Computed values

| Crystal | Symmetry | System | Functional | Remark | Result |
|---|---|---|---|---|---|
| Be2Ga2O5 | Ima2 | - | PBEsol | - | calculated band gap Eg 2.11 eV |
| SrC6F | P-6m2 | - | r2SCAN | - | r2SCAN square-wire resistivity ρ (w = 8 nm, T = 300 K) 13.1 μΩ cm |
| AlZrV2O6 | R3 | - | r2SCAN | - | calculated density 5.05 g cm⁻³; formation energy ΔEcp relative to the most competing phases 95 meV/atom; E_coh per atom 6.58 eV/atom |
| RbAgCdTe2 | Pnma | temperature: 300 | Boltzmann equation in PET-MAD, on a structure that the potential relaxed and DFT didn't | - | coherence fraction κC/κL at 300 K (MLIP, BTE) 25.22 %; MLIP-BTE ratio of four-phonon to total scattering for heat-conducting modes at T = 300 K 14.5 %; thermal-conductivity-weighted median phonon mean free path at 300 K from the BTE with a machine-learning interatomic potential 9.4 nm; MLIP lattice thermal conductivity in the a direction at 300 K from the phonon BTE 0.38 W/(m·K); lattice contribution to the thermal conductivity along b at 300 K (Boltzmann transport, ML interatomic potential) 0.50 W/(m·K); c-axis phonon thermal conductivity κph at T = 300 K (Boltzmann transport equation, MLFF) 0.40 W/(m·K) |
| Pb2SiO4 | P21/c | (001) surface | r2SCAN | - | specific surface energy 0.20 J m⁻² |
| FeV2S4 | C2/m | - | r2SCAN | - | net magnetic moment μ 0.00 μ_B/atom |
| ZnGeN2 | Pna21 | temperature: 300 | Boltzmann equation in PET-MAD, on a structure that the potential relaxed and DFT didn't | - | MLIP-BTE ⟨κ_lat⟩ at 300 K 66.86 W/(m·K); κph at 300 K along the most thermally conductive direction, from the BTE using a machine learning potential (MLP) 70.65 W/(m·K); κL along the lowest-κ direction at 300 K (MLIP, BTE) 63.39 W/(m·K); κL,max/κL,min at 300 K (MLIP, BTE) 1.11; directionally averaged lattice thermal conductivity κL of the isotopically pure crystal at 300 K from the phonon BTE with an ML potential 72.96 W/(m·K); mean frequency-normalised phonon linewidth at 300 K from MLIP-based Boltzmann transport 0.70 % |
| SiO(SeO3) | Pna21 | (100) face | r2SCAN+rVV10 | perhaps lowered by a distortion | specific surface energy 0.62 J m⁻² |
| TiMnCo4Ge2 | I41/amd | - | r2SCAN | - | calculated density 8.45 g cm⁻³; formation energy ΔEcp relative to the most competing phases -5 meV/atom; E_coh per atom 4.71 eV/atom; total DOS at the Fermi energy 0.14 per eV per atom |
| ZnGa2ZrN4 | P3m1 | - | r2SCAN | - | formation energy per atom -0.87 eV/atom |
| Na2TiSe3 | C2/m | - | r2SCAN+rVV10 | - | K0 42 GPa |
| Mn5Fe2 | C2/c | - | r2SCAN | - | modulus of elasticity in shear 39 GPa; Young's modulus 103 GPa |
| Sc5As4Te(105) surface | Immm | - | r2SCAN | - | E_vac − EF 3.78 eV |
| Mg5Bi2Sb8 | I4122 | temperature: 900, bands: hse06, carriers: electrons, doping: 19 | AMSET without the carriers' screening of phonons (r2SCAN's bands fitted to HSE06's, with spin-orbit coupling) | - | n-type carrier mobility at 900 K computed with AMSET 58 cm²/(V s); AMSET electron mobility along the second-best axis at 900 K 69 cm²/(V s); fraction of electron scattering due to polar phonons in the pure crystal at 900 K 81 %; 1/τ_POP (electrons, pure crystal, 900 K) 68.3 per ps; μe (n = 10¹⁹ cm⁻³, 900 K, AMSET) 49 cm²/(V s); n-type electrical conductivity from AMSET at a carrier density of 10¹⁹ cm⁻³ and T = 900 K 79 S/cm |
| SrIr2O4 | Pnma | - | a learned potential, quasi-harmonic to first order, on a structure that the potential relaxed and DFT didn't | - | orientationally averaged coefficient of linear thermal expansion α at 300 K from a machine-learned interatomic potential 5.9 ppm/°C; linear thermal expansivity α averaged over 300–1000 K with a machine-learned force field 7.3 ppm/°C; Grüneisen parameter γ at 300 K (MLIP) 1.32; thermal pressure coefficient at 300 K from a machine-learning potential 3.55 MPa/K; linear thermal expansion coefficient along the a axis at 300 K from a machine-learning potential 10.7 ppm/°C; linear thermal expansion coefficient along the b axis at 300 K from a machine-learned potential 2.9 ppm/°C |
| PdPt2Be6 | C222 | - | r2SCAN | - | calculated band gap Eg 0.00 eV |